{"compound": "VNa3SSe3", "space_group": "R3m, rhombohedral", "method": "DFT-HSE06", "calculated VBM–CBM gap [eV]": 2.66}
{"compound": "V4Ta3", "space_group": "I4/mmm, tetragonal", "method": "DFT-PBEsol", "formation energy [eV per atom]": 0.03}